Computed values

At the DFT-PBE level, rock-salt sodium fluoride (-1% uniaxial strain along [110]) shows a lowest q = 0 optical phonon frequency ν$_{opt}$ (minus sign if imaginary) of 221.5 cm⁻¹.
According to DFT (LDA), hexagonal close-packed iridium has a lowest q = 0 optical phonon frequency ν$_{opt}$ (minus sign if imaginary) of 129.9 cm⁻¹.
At the PBE+D4 level, BaHg [Pm-3m, no. 221] (+2% biaxial strain in the (001) plane) shows a lowest q = 0 optical phonon frequency ν$_{opt}$ (minus sign if imaginary) of 68.62 cm⁻¹.
According to PW91, elemental sulfur [P3$_{1}$21, no. 152] (remark: doubtful: it relaxed to a cell whose proportions differ from the given one's by over 8%) has a lowest q = 0 optical phonon frequency ν$_{opt}$ (minus sign if imaginary) of 95.90 cm⁻¹.
At the PET-OMat-S (machine-learned potential) level, CuPt-ordered InGaSb$_{2}$ (+2.4% biaxial strain in the (0001) plane, other dimensions held) shows a lowest q = 0 optical phonon frequency ν$_{opt}$ (minus sign if imaginary) of 32.96 cm⁻¹.
At the PET-OMAD-S (machine-learned potential) level, lithium gallium disulfide [Pmmm, no. 47] (on the lattice of LiAlS2) shows a lowest q = 0 optical phonon frequency ν$_{opt}$ (minus sign if imaginary) of -90.30 cm⁻¹.
At the AM05 level, LiPdGa$_{2}$ [Fm-3m, no. 225] (+2.4% biaxial strain in the (001) plane) shows a lowest q = 0 optical phonon frequency ν$_{opt}$ (minus sign if imaginary) of 135.4 cm⁻¹.
At the PET-OMat-S (machine-learned potential) level, Fe$_{5}$CoSe$_{6}$ [P-3m1, no. 164] shows a lowest q = 0 optical phonon frequency ν$_{opt}$ (minus sign if imaginary) of 34.76 cm⁻¹.